First-principles data

optB86b-vdW run on a bilayer of GaSe-type Ga2SSe (S-Ga-Ga-Se from the bottom) on SnS2 in AbC BccB stacking, sites lettered from the bottom, anions in capitals, strained to a common lattice (remark: not checked against measurements; sensitive to the choice of valence shells) finished: energy relative to AbC AbbA stacking = 3.93 meV per unit cell, d_int (distance between the layers' facing atomic planes) = 3.058 Å
optB86b-vdW run on bilayer of GaSe-type GaInS2 (S-In-Ga-S from the bottom) on SnS2 in AbC CaaC stacking, registry given bottom first, anions in caps, strained to a shared lattice constant a (remark: not checked against measurements) finished: energy relative to AbC AbbA stacking = 75.98 meV per unit cell, d_int (distance between the layers' facing atomic planes) = 3.654 Å, potential step ΔV (upper minus lower vacuum) = 359.6 mV
optB86b-vdW run on parallel bilayer of GaSe-type InS on SnSe2 in AbC CaaC stacking, registry given bottom first, anions in caps, strained to a shared lattice constant a (remark: not checked against measurements; sensitive to the choice of valence shells) finished: energy relative to AbC AbbA stacking = 89.94 meV per unit cell, d_int (distance between the layers' facing atomic planes) = 3.713 Å